Computed values

SrSn2Ge2 (space group P-3m1), (11-20) surface, 9.6 Å film by HSE06 → density of states within about 0.2 eV of the Fermi energy 0.466 states/eV per atom
BaCaMg (space group No. 107), neutral Ca vacancy, 27-atom simulation cell by r²SCAN → mean outward NN displacement Δr around the defect -0.618 Å, maximum host-atom displacement 0.621 Å